Relaxed structures from a DFT study of COOH adsorbed on Al/Cu-terminated η2-CuAl(001) (axes b < c < a)

They can include metastable forms and reference structures, such as a clean host or a free molecule. Learned potentials proposed many of the starting structures, and made any amorphous part.

A slab (Al60CCu55HO2), relaxed in rev-vdW-DF2 with the first 80 atoms held:
119
Lattice="11.861 0 0 -5.7262 10.3872 0 0 0 27.5" pbc="T T F"
Al 3.222 1.439 6
Cu 5.719 1.651 6.026
Al -0.295 3.516 6
Cu 2.202 3.728 6.026
Al 8.048 5.594 6
Cu -1.315 5.806 6.026
Al 4.531 7.671 6
Cu 7.028 7.883 6.026
Al 1.013 9.749 6
Cu 3.511 9.961 6.026
Al 8.217 1.863 6.053
Al 4.699 3.94 6.053
Al 1.182 6.018 6.053
Al -2.335 8.095 6.053
Al 6.008 10.173 6.053
Cu 1.074 1.818 7.314
Cu 9.417 3.895 7.314
Cu 5.9 5.973 7.314
Cu 2.382 8.05 7.314
Cu -1.135 10.128 7.314
Cu 10.333 1.429 7.399
Cu 6.815 3.507 7.399
Cu 3.298 5.584 7.399
Cu -0.219 7.662 7.399
Cu -3.737 9.739 7.399
Al 5.745 1.694 8.638
Al 2.228 3.772 8.638
Al -1.29 5.849 8.638
Al 7.054 7.926 8.638
Al 3.536 10.004 8.638
Al 2.954 0.985 8.86
Al -0.563 3.063 8.86
Al 7.78 5.14 8.86
Al 4.263 7.217 8.86
Al 0.745 9.295 8.86
Al 0.163 0.276 9.083
Al 8.507 2.353 9.083
Al 4.989 4.431 9.083
Al 1.472 6.508 9.083
Al -2.046 8.586 9.083
Cu 7.436 0.541 10.321
Cu 3.919 2.618 10.321
Cu 0.401 4.696 10.321
Cu -3.116 6.773 10.321
Cu 5.227 8.851 10.321
Cu 4.834 0.152 10.406
Cu 1.317 2.229 10.406
Cu -2.201 4.307 10.406
Cu 6.143 6.384 10.406
Cu 2.625 8.462 10.406
Al 9.552 0.107 11.668
Cu 0.189 0.319 11.694
Al 2.686 0.531 11.72
Al 6.035 2.185 11.668
Cu 8.532 2.397 11.694
Al -0.832 2.608 11.72
Al 2.517 4.262 11.668
Cu 5.015 4.474 11.694
Al 7.512 4.686 11.72
Al -1 6.34 11.668
Cu 1.497 6.551 11.694
Al 3.995 6.763 11.72
Al -4.518 8.417 11.668
Cu -2.02 8.629 11.694
Al 0.477 8.841 11.72
Cu 7.404 0.486 12.982
Cu 3.886 2.564 12.982
Cu 0.369 4.641 12.982
Cu -3.148 6.718 12.982
Cu 5.195 8.796 12.982
Cu 4.802 0.097 13.067
Cu 1.284 2.175 13.067
Cu -2.233 4.252 13.067
Cu 6.111 6.33 13.067
Cu 2.593 8.407 13.067
Al 0.214 0.362 14.305
Al 8.557 2.44 14.305
Al 5.04 4.517 14.305
Al 1.523 6.595 14.305
Al -1.995 8.672 14.305
Al 5.784 1.757 14.536
Al 2.273 3.84 14.534
Al -1.23 5.919 14.517
Al 3.581 10.072 14.527
Al 7.052 7.973 14.567
Al 2.984 1.04 14.73
Al 7.826 5.15 14.725
Al -0.533 3.109 14.756
Al 4.259 7.282 14.753
Al 0.769 9.337 14.761
Cu -2.893 7.176 16.037
Cu -3.79 9.604 15.999
Cu 10.246 1.287 16.071
Cu 6.726 3.369 16.075
Cu 3.232 5.448 16.08
Cu -0.345 7.537 16.111
Cu 7.674 0.964 16.183
Cu 4.189 3.063 16.187
Cu 0.663 5.134 16.174
Cu 5.512 9.284 16.213
Al 0.591 0.97 17.112
Al 8.924 3.072 17.112
Al 5.451 5.198 17.137
Al 1.895 7.223 17.113
Cu 3.034 1.129 17.214
Cu 7.883 5.305 17.223
Al 5.459 1.225 17.275
Cu -0.474 3.217 17.254
Al 2 3.375 17.297
Al -1.53 5.483 17.279
Cu 4.391 7.387 17.265
Cu 0.786 9.422 17.276
Al 3.296 9.607 17.298
Al -1.77 9.153 17.44
Al 6.936 7.648 17.524
O -2.584 8.639 19.082
C -3.782 8.198 19.159
O -4.243 8.018 20.397
H -3.536 8.27 21.037

A slab (Al60CCu55HO2), relaxed in rev-vdW-DF2 with the first 80 atoms held:
119
Lattice="11.861 0 0 -5.7262 10.3872 0 0 0 27.5" pbc="T T F"
Al 3.222 1.439 6
Cu 5.719 1.651 6.026
Al -0.295 3.516 6
Cu 2.202 3.728 6.026
Al 8.048 5.594 6
Cu -1.315 5.806 6.026
Al 4.531 7.671 6
Cu 7.028 7.883 6.026
Al 1.013 9.749 6
Cu 3.511 9.961 6.026
Al 8.217 1.863 6.053
Al 4.699 3.94 6.053
Al 1.182 6.018 6.053
Al -2.335 8.095 6.053
Al 6.008 10.173 6.053
Cu 1.074 1.818 7.314
Cu 9.417 3.895 7.314
Cu 5.9 5.973 7.314
Cu 2.382 8.05 7.314
Cu -1.135 10.128 7.314
Cu 10.333 1.429 7.399
Cu 6.815 3.507 7.399
Cu 3.298 5.584 7.399
Cu -0.219 7.662 7.399
Cu -3.737 9.739 7.399
Al 5.745 1.694 8.638
Al 2.228 3.772 8.638
Al -1.29 5.849 8.638
Al 7.054 7.926 8.638
Al 3.536 10.004 8.638
Al 2.954 0.985 8.86
Al -0.563 3.063 8.86
Al 7.78 5.14 8.86
Al 4.263 7.217 8.86
Al 0.745 9.295 8.86
Al 0.163 0.276 9.083
Al 8.507 2.353 9.083
Al 4.989 4.431 9.083
Al 1.472 6.508 9.083
Al -2.046 8.586 9.083
Cu 7.436 0.541 10.321
Cu 3.919 2.618 10.321
Cu 0.401 4.696 10.321
Cu -3.116 6.773 10.321
Cu 5.227 8.851 10.321
Cu 4.834 0.152 10.406
Cu 1.317 2.229 10.406
Cu -2.201 4.307 10.406
Cu 6.143 6.384 10.406
Cu 2.625 8.462 10.406
Al 9.552 0.107 11.668
Cu 0.189 0.319 11.694
Al 2.686 0.531 11.72
Al 6.035 2.185 11.668
Cu 8.532 2.397 11.694
Al -0.832 2.608 11.72
Al 2.517 4.262 11.668
Cu 5.015 4.474 11.694
Al 7.512 4.686 11.72
Al -1 6.34 11.668
Cu 1.497 6.551 11.694
Al 3.995 6.763 11.72
Al -4.518 8.417 11.668
Cu -2.02 8.629 11.694
Al 0.477 8.841 11.72
Cu 7.404 0.486 12.982
Cu 3.886 2.564 12.982
Cu 0.369 4.641 12.982
Cu -3.148 6.718 12.982
Cu 5.195 8.796 12.982
Cu 4.802 0.097 13.067
Cu 1.284 2.175 13.067
Cu -2.233 4.252 13.067
Cu 6.111 6.33 13.067
Cu 2.593 8.407 13.067
Al 0.214 0.362 14.305
Al 8.557 2.44 14.305
Al 5.04 4.517 14.305
Al 1.523 6.595 14.305
Al -1.995 8.672 14.305
Al 5.783 1.754 14.537
Al 2.273 3.843 14.533
Al -1.232 5.912 14.524
Al 3.584 10.071 14.526
Al 7.049 7.974 14.561
Al 2.985 1.045 14.733
Al 7.821 5.155 14.724
Al -0.53 3.106 14.754
Al 4.266 7.283 14.761
Al 0.773 9.341 14.764
Cu -2.897 7.176 16.041
Cu -3.794 9.606 15.985
Cu 10.244 1.289 16.069
Cu 6.726 3.367 16.071
Cu 3.236 5.448 16.083
Cu -0.336 7.538 16.101
Cu 7.675 0.964 16.182
Cu 4.189 3.057 16.19
Cu 0.664 5.141 16.185
Cu 5.52 9.285 16.222
Al 0.59 0.975 17.105
Al 8.924 3.075 17.109
Al 5.455 5.197 17.132
Al 1.903 7.226 17.114
Cu 3.03 1.122 17.226
Cu 7.878 5.304 17.214
Al 5.46 1.218 17.28
Cu -0.475 3.222 17.252
Al 2.002 3.374 17.298
Al -1.532 5.493 17.294
Cu 4.407 7.389 17.274
Cu 0.793 9.422 17.284
Al 3.3 9.61 17.298
Al -1.77 9.139 17.426
Al 6.959 7.653 17.533
O -4.032 8.215 19.11
C -2.837 8.655 19.141
H -1.493 9.21 20.346
O -2.406 8.861 20.393

A slab (Al60CCu55HO2), relaxed in rev-vdW-DF2 with the first 80 atoms held:
119
Lattice="11.861 0 0 -5.7262 10.3872 0 0 0 27.5" pbc="T T F"
Al 3.222 1.439 6
Cu 5.719 1.651 6.026
Al -0.295 3.516 6
Cu 2.202 3.728 6.026
Al 8.048 5.594 6
Cu -1.315 5.806 6.026
Al 4.531 7.671 6
Cu 7.028 7.883 6.026
Al 1.013 9.749 6
Cu 3.511 9.961 6.026
Al 8.217 1.863 6.053
Al 4.699 3.94 6.053
Al 1.182 6.018 6.053
Al -2.335 8.095 6.053
Al 6.008 10.173 6.053
Cu 1.074 1.818 7.314
Cu 9.417 3.895 7.314
Cu 5.9 5.973 7.314
Cu 2.382 8.05 7.314
Cu -1.135 10.128 7.314
Cu 10.333 1.429 7.399
Cu 6.815 3.507 7.399
Cu 3.298 5.584 7.399
Cu -0.219 7.662 7.399
Cu -3.737 9.739 7.399
Al 5.745 1.694 8.638
Al 2.228 3.772 8.638
Al -1.29 5.849 8.638
Al 7.054 7.926 8.638
Al 3.536 10.004 8.638
Al 2.954 0.985 8.86
Al -0.563 3.063 8.86
Al 7.78 5.14 8.86
Al 4.263 7.217 8.86
Al 0.745 9.295 8.86
Al 0.163 0.276 9.083
Al 8.507 2.353 9.083
Al 4.989 4.431 9.083
Al 1.472 6.508 9.083
Al -2.046 8.586 9.083
Cu 7.436 0.541 10.321
Cu 3.919 2.618 10.321
Cu 0.401 4.696 10.321
Cu -3.116 6.773 10.321
Cu 5.227 8.851 10.321
Cu 4.834 0.152 10.406
Cu 1.317 2.229 10.406
Cu -2.201 4.307 10.406
Cu 6.143 6.384 10.406
Cu 2.625 8.462 10.406
Al 9.552 0.107 11.668
Cu 0.189 0.319 11.694
Al 2.686 0.531 11.72
Al 6.035 2.185 11.668
Cu 8.532 2.397 11.694
Al -0.832 2.608 11.72
Al 2.517 4.262 11.668
Cu 5.015 4.474 11.694
Al 7.512 4.686 11.72
Al -1 6.34 11.668
Cu 1.497 6.551 11.694
Al 3.995 6.763 11.72
Al -4.518 8.417 11.668
Cu -2.02 8.629 11.694
Al 0.477 8.841 11.72
Cu 7.404 0.486 12.982
Cu 3.886 2.564 12.982
Cu 0.369 4.641 12.982
Cu -3.148 6.718 12.982
Cu 5.195 8.796 12.982
Cu 4.802 0.097 13.067
Cu 1.284 2.175 13.067
Cu -2.233 4.252 13.067
Cu 6.111 6.33 13.067
Cu 2.593 8.407 13.067
Al 0.214 0.362 14.305
Al 8.557 2.44 14.305
Al 5.04 4.517 14.305
Al 1.523 6.595 14.305
Al -1.995 8.672 14.305
Al 5.792 1.76 14.525
Al 2.281 3.842 14.515
Al -1.247 5.943 14.494
Al 7.089 7.999 14.521
Al 3.586 10.072 14.52
Al 7.814 5.184 14.743
Al 2.976 1.044 14.754
Al 4.297 7.269 14.759
Al 0.779 9.346 14.764
Al -0.527 3.154 14.863
Cu 10.234 1.318 16.034
Cu 6.744 3.352 16.08
Cu 3.222 5.444 16.07
Cu -0.297 7.511 16.075
Cu -3.813 9.598 16.062
Cu 7.7 0.967 16.168
Cu 4.186 3.045 16.155
Cu 0.66 5.111 16.192
Cu -2.863 7.21 16.152
Cu 5.49 9.293 16.19
Al 0.586 1 17.083
Al 5.422 5.135 17.116
Al 1.898 7.218 17.132
Al -1.618 9.299 17.116
Cu 7.88 5.268 17.236
Al -1.565 5.395 17.201
Cu 3.051 1.139 17.26
Al 5.529 1.31 17.304
Al 2.04 3.393 17.309
Cu 4.361 7.369 17.265
Al 6.833 7.52 17.291
Cu 0.841 9.445 17.27
Al 3.318 9.626 17.304
Al 8.823 2.946 17.383
Cu -0.437 3.2 17.48
O 9.278 2.567 19.192
C -1.316 2.796 19.189
O -0.717 2.686 20.373
H 10.462 2.444 21.045

A slab (Al60CCu55HO2), relaxed in rev-vdW-DF2 with the first 80 atoms held:
119
Lattice="11.861 0 0 -5.7262 10.3872 0 0 0 27.5" pbc="T T F"
Al 3.222 1.439 6
Cu 5.719 1.651 6.026
Al -0.295 3.516 6
Cu 2.202 3.728 6.026
Al 8.048 5.594 6
Cu -1.315 5.806 6.026
Al 4.531 7.671 6
Cu 7.028 7.883 6.026
Al 1.013 9.749 6
Cu 3.511 9.961 6.026
Al 8.217 1.863 6.053
Al 4.699 3.94 6.053
Al 1.182 6.018 6.053
Al -2.335 8.095 6.053
Al 6.008 10.173 6.053
Cu 1.074 1.818 7.314
Cu 9.417 3.895 7.314
Cu 5.9 5.973 7.314
Cu 2.382 8.05 7.314
Cu -1.135 10.128 7.314
Cu 10.333 1.429 7.399
Cu 6.815 3.507 7.399
Cu 3.298 5.584 7.399
Cu -0.219 7.662 7.399
Cu -3.737 9.739 7.399
Al 5.745 1.694 8.638
Al 2.228 3.772 8.638
Al -1.29 5.849 8.638
Al 7.054 7.926 8.638
Al 3.536 10.004 8.638
Al 2.954 0.985 8.86
Al -0.563 3.063 8.86
Al 7.78 5.14 8.86
Al 4.263 7.217 8.86
Al 0.745 9.295 8.86
Al 0.163 0.276 9.083
Al 8.507 2.353 9.083
Al 4.989 4.431 9.083
Al 1.472 6.508 9.083
Al -2.046 8.586 9.083
Cu 7.436 0.541 10.321
Cu 3.919 2.618 10.321
Cu 0.401 4.696 10.321
Cu -3.116 6.773 10.321
Cu 5.227 8.851 10.321
Cu 4.834 0.152 10.406
Cu 1.317 2.229 10.406
Cu -2.201 4.307 10.406
Cu 6.143 6.384 10.406
Cu 2.625 8.462 10.406
Al 9.552 0.107 11.668
Cu 0.189 0.319 11.694
Al 2.686 0.531 11.72
Al 6.035 2.185 11.668
Cu 8.532 2.397 11.694
Al -0.832 2.608 11.72
Al 2.517 4.262 11.668
Cu 5.015 4.474 11.694
Al 7.512 4.686 11.72
Al -1 6.34 11.668
Cu 1.497 6.551 11.694
Al 3.995 6.763 11.72
Al -4.518 8.417 11.668
Cu -2.02 8.629 11.694
Al 0.477 8.841 11.72
Cu 7.404 0.486 12.982
Cu 3.886 2.564 12.982
Cu 0.369 4.641 12.982
Cu -3.148 6.718 12.982
Cu 5.195 8.796 12.982
Cu 4.802 0.097 13.067
Cu 1.284 2.175 13.067
Cu -2.233 4.252 13.067
Cu 6.111 6.33 13.067
Cu 2.593 8.407 13.067
Al 0.214 0.362 14.305
Al 8.557 2.44 14.305
Al 5.04 4.517 14.305
Al 1.523 6.595 14.305
Al -1.995 8.672 14.305
Al 5.786 1.765 14.535
Al 2.274 3.833 14.524
Al -1.219 5.929 14.49
Al 7.072 7.995 14.536
Al 3.575 10.075 14.524
Al 4.268 7.276 14.735
Al 2.985 1.034 14.763
Al -0.539 3.126 14.757
Al 7.845 5.192 14.842
Al 0.769 9.347 14.76
Cu 10.258 1.293 16.055
Cu 6.748 3.368 16.081
Cu 3.215 5.441 16.057
Cu -2.893 7.186 16.101
Cu -0.303 7.515 16.082
Cu -3.817 9.586 16.087
Cu 7.698 0.964 16.175
Cu 4.191 3.06 16.195
Cu 0.672 5.124 16.163
Cu 5.492 9.306 16.185
Al 0.59 0.994 17.124
Al 8.935 3.032 17.146
Al 5.441 5.197 17.071
Al 1.913 7.223 17.113
Al -1.627 9.28 17.131
Al -1.511 5.457 17.239
Cu 4.379 7.376 17.225
Cu 3.054 1.135 17.266
Al 5.523 1.298 17.309
Cu -0.468 3.218 17.264
Al 2.006 3.381 17.302
Cu 0.842 9.441 17.269
Al 3.32 9.609 17.308
Cu 7.891 5.254 17.442
Al 6.845 7.658 17.436
C 7.78 6.14 19.187
O 7.406 7.374 19.223
O 8.112 5.616 20.365
H 7.995 6.31 21.058
